DFT results

Calculations on the attack by the O atom of aqueous NH$_{2}$OH on In$_{2}$O$_{3}$ (modeled by the In(OH)$_{2}$(H$_{2}$O)-OIn(OH)$_{2}$(H$_{2}$O) cluster) with rupture of the In–O bond (1 M etchant, 3 more waters treated explicitly, bond from the metal to the incoming group forms first) with ωB97M-V/SMD//B3LYP-D4 (remark: this method missed its lab check; includes the metal's uptake of water; the metal may hold too few waters; forms with a further bridge, which can be much lower, were left out) yield a reactant complex (RC) electronic energy relative to infinitely separated reactants of -106.5 kJ mol⁻¹, an E$_{el}$(TS1, In-N formation) − E$_{el}$(separated reactants) of -98.6 kJ mol⁻¹, an electronic energy of INT1 (scissile bond intact, new group other than water bound to the metal) relative to the isolated reactants of -137.0 kJ mol⁻¹, an electronic energy of the second transition state relative to the separated reactants (In-O forms and In-N breaks) of -78.1 kJ/mol and a relative electronic energy of TS3 (In-O scission, separated reactants set to zero) of -96.5 kJ mol⁻¹.
Calculations on the reaction Rh(acac)3* → Rh(CH$_{3}$C(O)CHC(CH$_{2}$)O)(acac)2* + H* on Rh(211) precovered with 0.6 CH$_{3}$ per nm² (1.78 nm² cell, acac: acetylacetonate) with rev-vdW-DF2 (remark: this method missed its lab check on clean surfaces' barriers) yield an activation energy from the adsorbed reactant of 0.43 eV and a ΔΔE_TS (covered − clean, each vs. gas phase) of 0.03 eV.
Calculations on NiCl$_{2}$/Si-terminated NiSi$_{2}$(111) with an I precoverage of 6.1 nm⁻² (slab cell with a surface area of 1.15 nm²) with rev-vdW-DF2 (remark: this method missed its lab check on clean surfaces; a bond is so stretched that an adsorbate may be little more than its pieces) yield an adsorption energy (negative values indicate binding) of -2.94 eV.
Calculations on an ordered alloy with Be on 1 of 8 In sites in indium monophosphide (space group F-43m) (neutral In$_{7}$BeP$_{8}$ supercell, space group F-43m, (111)[11-2] shear, all other stress components relaxed) with HSE06 on r²SCAN geometries (remark: on a coarse k-mesh that may miss the band edges) yield a HOMO–LUMO gap at the maximum r2SCAN stress (zero if the dopant introduces carriers) of 0.00 eV.